First-principles data

* S6Sn2Zr [P-3m1, No. 164]: GLLB-SC (remark: doubtful) hole eff. mass (directional harmonic avg.) 0.890 m_0
* B11 AgTi [P4/nmm, No. 129], -1.5% uniaxial strain along [100]: DFT-PBEsol (remark: without LO-TO splitting) highest-frequency Γ mode without LO–TO splitting 300 cm-1
* Ag11CuSn4 [Pm, No. 6]: SevenNet-0 (machine-learned potential) softest optical mode frequency at q = 0 (negative if unstable) 27.54 cm-1
* BrNNi2 [P3m1, No. 156], at 5 GPa: DFT-PBEsol lattice parameter along the a axis 3.200 Å, lattice constant c 5.968 Å, crystallographic density D_x 6.628 g/cc, mean NN distance 1.946 Å, minimum distance from N to its nearest neighbors 1.734 Å, longest center-to-vertex distance in the N coordination polyhedron 1.853 Å